Relaxed structures from a DFT study of Au on Ga's site at the As core of the 90° Shockley partial in GaAs (F-43m)

They can include metastable forms and reference structures, such as a clean host or a free molecule. Learned potentials proposed many of the starting structures, and made any amorphous part.

The defect in the dipole's cell (As288AuGa287), relaxed in r2SCAN:
576
Lattice="19.6274 -19.6999 0.0151 21.968 19.6999 -0.0305 0 0 16.0337" pbc="T T T"
As 20.424 -16.824 0.01
Ga 22.714 -15.991 0.011
As 15.664 -13.546 0.01
As 22.619 -13.534 0.007
Ga 17.986 -12.718 0.011
As 10.978 -10.251 0.022
As 17.964 -10.255 0.008
Ga 20.285 -9.435 0.005
As 20.328 -6.976 0.005
As 27.217 -6.973 -0.002
Ga 29.521 -6.169 0.016
Ga 8.598 -6.114 0.017
Ga 15.704 -6.142 0
Ga 22.647 -6.149 0
As 36.258 -3.839 0.013
As 8.507 -3.654 0.017
As 22.776 -3.69 -0.003
As 29.606 -3.708 0.008
Ga 3.812 -2.863 0.015
Ga 18.193 -2.871 0
As 18.532 -0.426 -0.001
Ga 1.106 0.418 0.02
As 35.411 2.787 -0.008
As 21.139 2.868 -0.006
As 14.355 2.998 -0.009
Ga 16.64 3.749 -0.003
Ga 23.469 3.708 -0.009
Ga 37.717 3.69 -0.014
As 30.58 6.145 0.042
As 16.709 6.183 0.004
As 23.58 6.163 -0.004
Ga 19.005 6.984 -0.003
Ga 25.91 6.98 0.001
Ga 32.927 6.956 0.001
As 12.131 9.414 -0.014
As 19.026 9.428 0.003
As 25.946 9.442 -0.002
Ga 14.428 10.205 0.023
Ga 21.322 10.261 -0.006
Ga 28.27 10.269 0.01
As 21.285 12.715 -0.008
As 28.247 12.734 -0.006
Ga 16.703 13.432 0.002
Ga 23.586 13.544 -0.012
As 23.477 15.999 -0.02
Ga 18.864 16.79 -0.014
As 3.451 -0.412 0.075
Ga 7.903 0.409 0.059
Ga 30.541 3.666 0.087
As 14.406 12.645 0.064
Ga 31.917 -2.928 0.227
Ga 13.889 0.615 0.261
As 32.55 -0.55 0.78
Ga 11.637 0.612 1.306
As 34.803 -0.652 1.806
Ga 12.179 -6.052 1.944
As 12.241 -3.567 1.855
As 28.824 -0.463 1.94
Ga 24.336 0.427 1.925
As 10.963 2.932 1.896
Ga 8.699 7.016 1.946
As 16.967 -16.824 2.008
Ga 19.271 -15.988 2.014
As 19.161 -13.535 2.011
As 26.041 -13.501 1.989
Ga 14.46 -12.752 2.015
Ga 21.467 -12.713 2.009
As 14.463 -10.266 2.009
As 21.438 -10.258 2.006
As 28.306 -10.252 1.988
Ga 30.615 -9.499 2
Ga 9.816 -9.388 2.03
Ga 16.797 -9.436 2.014
Ga 23.74 -9.429 2.006
As 30.611 -7.071 2.005
As 16.842 -6.967 2.018
As 23.775 -6.977 2.003
As 9.829 -6.894 2.017
Ga 19.18 -6.154 2.01
Ga 26.081 -6.165 1.998
As 5.026 -3.665 2.027
As 19.311 -3.693 2.014
As 26.182 -3.709 1.993
Ga 35.135 -3.068 2.032
Ga 21.651 -2.859 1.997
Ga 28.488 -2.916 2.002
Ga 14.683 -2.813 1.98
As 21.977 -0.411 1.98
Ga 17.495 0.413 2.028
Ga 39.275 0.424 1.975
As 4.232 2.877 2
As 17.713 2.868 2.002
As 24.626 2.875 1.988
Ga 34.13 3.551 1.999
Ga 20.018 3.695 2.001
Ga 26.994 3.675 2.001
Ga 6.486 3.76 1.961
Ga 13.208 3.819 1.969
As 20.127 6.149 2.001
As 27.081 6.146 2.002
As 34.094 6.062 1.992
As 13.265 6.238 2
Ga 15.572 6.981 2.008
Ga 22.434 6.986 2.001
Ga 29.424 6.968 2.049
As 15.58 9.417 2.023
As 22.473 9.443 2.001
As 29.456 9.451 2.019
Ga 17.876 10.224 2.012
Ga 24.787 10.274 2.001
As 17.844 12.665 2.017
As 24.763 12.735 1.996
Ga 20.123 13.517 2
Ga 27.079 13.574 2.001
As 20.016 15.97 1.991
Ga 22.291 16.815 1.984
As 21.966 19.272 1.985
Ga 32.897 -6.294 2.109
Ga 7.346 -2.792 2.063
As 15.2 -0.4 2.061
Ga 4.643 0.43 2.063
As 31.684 2.78 2.119
As 32.866 -3.863 2.24
As 7.029 -0.338 2.201
Ga 31.084 0.379 2.47
As 11.75 -0.36 3.64
Ga 11.185 -2.753 3.915
As 38.102 -0.434 3.932
Ga 27.66 0.409 3.889
Ga 35.727 0.408 3.898
Ga 9.854 3.806 3.926
As 9.841 6.236 3.943
As 20.43 -16.823 4.018
Ga 22.721 -15.991 4.02
As 15.67 -13.546 4.015
As 22.612 -13.541 4.014
Ga 17.991 -12.72 4.015
Ga 24.903 -12.718 4.007
As 10.98 -10.263 4.026
As 17.969 -10.26 4.013
As 24.864 -10.272 4.007
Ga 27.159 -9.472 3.997
Ga 13.303 -9.39 4.005
Ga 20.288 -9.44 4.011
As 20.33 -6.983 4.009
As 27.162 -7.039 4.003
As 13.325 -6.899 3.984
Ga 29.471 -6.324 4.009
Ga 22.644 -6.152 4.005
Ga 15.682 -6.112 4.02
Ga 8.674 -6.002 4.028
As 29.466 -3.91 3.996
As 22.768 -3.697 3.999
As 15.781 -3.644 4.029
As 8.698 -3.492 4.031
Ga 3.788 -2.874 4.02
Ga 18.164 -2.852 4.015
Ga 25.084 -2.871 3.992
As 3.446 -0.419 4.018
As 25.356 -0.419 3.966
Ga 1.126 0.424 3.998
Ga 14.051 0.402 4.05
Ga 20.87 0.418 4.015
As 28.146 2.835 4.02
As 35.408 2.85 3.992
As 14.282 2.873 3.957
As 21.148 2.868 4.001
As 7.569 2.999 3.989
Ga 16.579 3.683 4
Ga 23.478 3.704 3.994
Ga 37.743 3.694 3.978
As 16.679 6.136 4.01
As 23.592 6.165 3.999
Ga 32.937 6.941 4.005
Ga 12.133 7.019 4.003
Ga 18.982 6.952 4.006
Ga 25.92 6.993 4
As 12.127 9.446 4.008
As 19.016 9.401 4.01
As 25.968 9.463 4.001
Ga 14.438 10.193 4.035
Ga 21.311 10.246 4.005
Ga 28.296 10.314 4.013
As 21.278 12.702 4.003
As 28.305 12.797 4.001
Ga 16.699 13.462 4.027
Ga 23.576 13.533 3.998
As 23.462 15.988 3.991
Ga 18.864 16.812 3.989
As 36.259 -3.793 4.051
As 18.519 -0.408 4.07
Ga 30.571 3.617 4.121
As 30.59 6.106 4.071
As 14.425 12.622 4.075
Ga 31.678 -3.036 4.242
Ga 8.061 0.612 4.28
As 31.147 -0.638 4.786
Ga 10.309 0.603 5.337
As 28.841 -0.616 5.766
As 34.789 -0.486 5.933
Ga 39.261 0.419 5.939
As 10.937 2.926 5.909
As 16.951 -16.827 6.02
Ga 19.262 -15.997 6.023
As 19.154 -13.541 6.023
As 26.038 -13.501 6.025
Ga 14.503 -12.706 6.02
Ga 21.461 -12.722 6.021
As 21.429 -10.266 6.018
As 28.307 -10.257 6.002
As 14.483 -10.236 6.007
Ga 30.609 -9.48 6.029
Ga 9.817 -9.395 6.03
Ga 16.814 -9.426 6.015
Ga 23.73 -9.442 6.01
As 30.606 -7.052 6.036
As 16.855 -6.965 6.01
As 23.757 -6.993 6.012
As 9.829 -6.901 6.029
Ga 19.189 -6.153 6.012
Ga 26.062 -6.2 6.009
Ga 12.176 -6.054 6.008
As 26.13 -3.755 6.009
As 5.002 -3.692 6.017
As 19.32 -3.698 6.007
As 12.23 -3.565 6.004
Ga 28.429 -3.021 5.982
Ga 35.087 -2.951 6.021
Ga 21.657 -2.865 6.006
Ga 7.311 -2.813 6.016
As 21.982 -0.419 6.011
Ga 24.3 0.44 5.985
As 4.226 2.883 6.013
As 17.691 2.863 6.01
As 24.614 2.885 6.003
Ga 13.229 3.716 5.971
Ga 20.009 3.681 6.002
Ga 26.971 3.704 5.994
Ga 34.232 3.684 6.036
Ga 6.492 3.76 6.02
As 20.122 6.138 6.008
As 34.15 6.149 6.011
As 13.253 6.164 5.991
As 27.072 6.166 6.009
Ga 8.703 7.006 5.965
Ga 15.554 6.955 6.016
Ga 22.431 6.974 6.003
Ga 29.416 6.982 6.043
As 15.575 9.396 6.035
As 22.47 9.432 6.006
As 29.453 9.459 6.02
Ga 17.873 10.208 6.013
Ga 24.783 10.26 6.004
As 17.85 12.651 6.015
As 24.754 12.719 6
Ga 20.124 13.523 6.005
Ga 27.067 13.554 5.998
As 20.018 15.981 5.996
Ga 22.295 16.825 5.995
As 21.984 19.284 5.972
Ga 32.903 -6.292 6.089
Ga 14.642 -2.785 6.056
As 6.756 -0.4 6.099
Ga 4.47 0.424 6.051
Ga 17.325 0.418 6.069
As 31.904 2.824 6.145
As 32.873 -3.861 6.17
As 14.93 -0.334 6.195
Ga 32.559 0.44 6.455
As 10.191 -0.389 7.647
Ga 10.821 -2.779 7.915
As 25.489 -0.416 7.93
Ga 27.874 0.426 7.883
Ga 35.928 0.383 7.895
Ga 9.868 3.775 7.928
As 20.422 -16.824 8.031
Ga 22.714 -15.993 8.03
As 15.672 -13.536 8.03
As 22.616 -13.537 8.025
Ga 17.992 -12.713 8.03
Ga 24.899 -12.676 8.017
As 10.979 -10.254 8.039
As 17.966 -10.252 8.026
As 24.876 -10.233 8.016
Ga 13.312 -9.418 8.016
Ga 20.286 -9.434 8.023
Ga 27.181 -9.433 8.005
As 20.325 -6.975 8.023
As 27.204 -6.987 8.015
As 13.355 -6.943 7.991
Ga 22.643 -6.151 8.019
Ga 29.509 -6.196 8.033
Ga 8.598 -6.116 8.034
Ga 15.705 -6.142 8.018
As 36.239 -3.806 8.004
As 8.507 -3.657 8.036
As 15.833 -3.685 8.012
As 22.767 -3.692 8.016
As 29.567 -3.74 8.025
Ga 3.814 -2.862 8.034
Ga 18.194 -2.871 8.017
Ga 25.087 -2.86 8.008
As 18.531 -0.426 8.015
As 38.228 -0.442 7.971
Ga 1.106 0.42 8.041
Ga 20.854 0.419 7.999
As 35.435 2.819 8.027
As 7.623 2.886 8.001
As 21.137 2.866 8.01
As 28.174 2.865 7.974
As 14.355 2.998 8.008
Ga 16.639 3.749 8.015
Ga 23.466 3.706 8.005
Ga 37.746 3.704 8.011
As 30.592 6.118 8.039
As 9.836 6.208 7.963
As 16.708 6.183 8.022
As 23.579 6.162 8.011
Ga 12.135 6.981 7.993
Ga 19.005 6.98 8.013
Ga 25.907 6.981 8.013
Ga 32.935 6.954 8.018
As 12.132 9.412 8.004
As 19.029 9.423 8.017
As 25.946 9.442 8.013
Ga 14.432 10.199 8.04
Ga 21.323 10.26 8.01
Ga 28.27 10.27 8.023
As 21.287 12.715 8.009
As 28.247 12.734 8.01
Ga 16.695 13.453 8.007
Ga 23.587 13.544 8.006
As 23.48 15.999 7.999
Ga 18.856 16.794 7.999
As 3.452 -0.411 8.095
Ga 7.902 0.409 8.08
Ga 30.579 3.633 8.088
As 14.41 12.636 8.08
Ga 31.879 -3.019 8.228
Ga 13.89 0.615 8.28
As 32.437 -0.628 8.725
Ga 11.64 0.611 9.323
As 34.721 -0.634 9.768
As 12.242 -3.568 9.872
As 28.774 -0.462 9.937
Ga 24.325 0.427 9.948
As 10.964 2.931 9.914
As 16.966 -16.825 10.039
Ga 19.271 -15.988 10.038
As 19.16 -13.536 10.032
As 26.041 -13.501 10.006
Ga 14.459 -12.753 10.036
Ga 21.466 -12.714 10.028
As 14.462 -10.267 10.028
As 21.436 -10.259 10.025
As 28.305 -10.254 10.006
Ga 30.614 -9.503 10.018
Ga 9.816 -9.39 10.046
Ga 16.797 -9.437 10.032
Ga 23.739 -9.43 10.024
As 30.609 -7.075 10.024
As 16.841 -6.968 10.036
As 23.773 -6.978 10.022
As 9.83 -6.896 10.034
Ga 19.179 -6.154 10.029
Ga 26.078 -6.166 10.016
Ga 12.18 -6.053 9.962
As 5.027 -3.666 10.045
As 19.309 -3.694 10.033
As 26.176 -3.711 10.013
Ga 35.113 -3.054 10.021
Ga 21.648 -2.86 10.019
Ga 28.481 -2.919 10.026
Ga 14.685 -2.813 9.996
As 21.97 -0.412 10
Ga 17.499 0.412 10.046
Ga 39.263 0.423 9.998
As 4.232 2.876 10.018
As 17.713 2.867 10.019
As 24.625 2.875 9.998
Ga 34.133 3.555 10.033
Ga 20.018 3.694 10.018
Ga 26.994 3.678 10.003
Ga 6.485 3.76 9.979
Ga 13.208 3.819 9.986
As 20.128 6.147 10.018
As 27.08 6.148 10.01
As 34.092 6.064 10.016
As 13.266 6.238 10.018
Ga 8.699 7.014 9.964
Ga 15.572 6.981 10.027
Ga 22.435 6.984 10.017
Ga 29.425 6.961 10.047
As 15.58 9.416 10.043
As 22.473 9.442 10.017
As 29.457 9.446 10.025
Ga 17.876 10.223 10.02
Ga 24.787 10.273 10.016
As 17.843 12.665 10.015
As 24.763 12.734 10.013
Ga 20.122 13.518 10.013
Ga 27.08 13.573 10.018
As 20.013 15.971 10.002
Ga 22.29 16.815 10
As 21.958 19.271 10.007
Ga 32.899 -6.312 10.127
Ga 7.347 -2.793 10.081
As 15.205 -0.401 10.077
Ga 4.644 0.429 10.083
As 31.677 2.796 10.143
As 32.864 -3.884 10.247
As 7.029 -0.339 10.221
Ga 31.016 0.418 10.408
As 11.755 -0.361 11.655
Ga 11.187 -2.753 11.93
As 38.067 -0.443 11.945
Ga 27.661 0.412 11.916
Ga 35.648 0.365 11.939
Ga 9.853 3.804 11.943
As 20.432 -16.823 12.038
Ga 22.723 -15.989 12.039
As 15.657 -13.561 12.036
As 22.614 -13.539 12.032
Ga 17.982 -12.729 12.035
Ga 24.906 -12.713 12.025
As 10.978 -10.264 12.044
As 17.964 -10.267 12.031
As 24.869 -10.265 12.025
Ga 27.166 -9.463 12.014
Ga 13.3 -9.393 12.024
Ga 20.285 -9.444 12.029
As 20.329 -6.985 12.027
As 27.173 -7.025 12.02
As 13.324 -6.901 12.001
Ga 29.484 -6.302 12.027
Ga 22.644 -6.152 12.025
Ga 15.681 -6.113 12.038
Ga 8.674 -6.002 12.044
As 29.498 -3.881 12.016
As 36.262 -3.813 12.028
As 22.769 -3.697 12.02
As 15.78 -3.645 12.046
As 8.7 -3.493 12.048
Ga 3.787 -2.875 12.037
Ga 18.164 -2.852 12.034
Ga 25.087 -2.87 12.016
As 3.445 -0.42 12.035
As 25.357 -0.417 11.986
Ga 1.125 0.423 12.015
Ga 20.873 0.418 12.039
As 28.125 2.845 12.026
As 35.373 2.816 12.032
As 14.284 2.872 11.974
As 21.15 2.868 12.018
As 7.568 3 12.007
Ga 16.58 3.683 12.018
Ga 23.481 3.703 12.009
Ga 37.715 3.674 12.007
As 16.68 6.137 12.028
As 9.842 6.236 11.961
As 23.594 6.164 12.015
Ga 32.928 6.938 12.028
Ga 12.133 7.018 12.02
Ga 18.982 6.954 12.021
Ga 25.923 6.992 12.015
As 12.127 9.445 12.026
As 19.015 9.404 12.022
As 25.968 9.462 12.016
Ga 21.311 10.246 12.021
Ga 28.298 10.309 12.024
As 21.276 12.701 12.017
As 28.306 12.793 12.016
Ga 16.702 13.449 12.024
Ga 23.575 13.532 12.014
As 23.46 15.986 12.006
Ga 18.861 16.811 12
As 18.522 -0.408 12.09
Ga 14.054 0.401 12.065
Ga 30.532 3.641 12.146
As 30.576 6.124 12.074
Ga 14.437 10.194 12.056
As 14.423 12.623 12.099
Ga 31.717 -2.993 12.241
Ga 8.064 0.612 12.299
As 31.242 -0.56 12.682
Ga 10.308 0.603 13.344
As 28.918 -0.581 13.758
Ga 39.249 0.41 13.95
As 10.938 2.925 13.925
As 16.945 -16.835 14.038
Ga 19.256 -15.999 14.039
As 19.152 -13.544 14.04
As 26.04 -13.497 14.042
Ga 14.478 -12.728 14.039
Ga 21.461 -12.721 14.038
As 14.472 -10.251 14.025
As 21.431 -10.265 14.035
As 28.309 -10.251 14.019
Ga 30.611 -9.475 14.045
Ga 9.816 -9.393 14.047
Ga 16.805 -9.435 14.033
Ga 23.734 -9.436 14.027
As 16.852 -6.971 14.027
As 23.767 -6.986 14.029
As 9.828 -6.9 14.045
Ga 19.187 -6.156 14.03
Ga 26.073 -6.184 14.027
Ga 12.175 -6.055 14.024
As 5.002 -3.694 14.033
As 19.319 -3.699 14.025
As 26.159 -3.737 14.025
As 12.23 -3.565 14.02
Ga 28.462 -2.979 14.001
Ga 35.145 -3.028 14.038
Ga 21.658 -2.865 14.025
Ga 7.31 -2.812 14.031
As 34.799 -0.625 13.973
As 21.992 -0.419 14.033
Ga 24.315 0.436 14.014
As 4.228 2.883 14.03
As 17.693 2.863 14.027
As 24.611 2.884 14.022
Ga 13.23 3.716 13.987
Ga 20.012 3.684 14.02
Ga 26.964 3.704 14.013
Ga 6.493 3.763 14.035
As 20.123 6.142 14.025
As 34.12 6.114 14.031
As 13.254 6.164 14.008
As 27.071 6.166 14.027
Ga 8.705 7.009 13.981
Ga 15.553 6.956 14.034
Ga 22.434 6.974 14.02
As 22.47 9.433 14.023
As 29.451 9.463 14.037
Ga 17.873 10.209 14.028
Ga 24.784 10.259 14.021
As 17.846 12.651 14.027
As 24.753 12.718 14.016
Ga 20.121 13.521 14.02
Ga 27.068 13.551 14.014
As 20.013 15.977 14.009
Ga 22.291 16.824 14.008
As 21.978 19.283 13.984
As 30.609 -7.042 14.054
Ga 32.9 -6.266 14.11
Ga 14.642 -2.786 14.072
As 6.755 -0.4 14.112
Ga 4.471 0.423 14.069
Ga 17.326 0.418 14.086
Ga 34.133 3.618 14.059
Ga 29.413 6.987 14.062
As 15.575 9.398 14.055
As 32.881 -3.828 14.193
As 14.931 -0.335 14.211
As 31.749 2.832 14.167
Au 32.601 0.496 14.477
As 10.194 -0.387 15.659
Ga 10.822 -2.778 15.93
Ga 35.918 0.344 15.907
Ga 27.933 0.428 15.901
Ga 9.868 3.775 15.943
Ga 24.901 -12.671 16.034
As 24.881 -10.227 16.033
Ga 13.31 -9.419 16.032
Ga 27.186 -9.422 16.022
As 13.355 -6.943 16.008
As 15.832 -3.684 16.029
Ga 25.099 -2.854 16.021
As 25.528 -0.414 15.952
As 38.238 -0.45 15.985
Ga 20.856 0.419 16.016
As 7.623 2.886 16.016
As 28.158 2.873 16.004
As 9.836 6.209 15.979
Ga 12.135 6.982 16.009
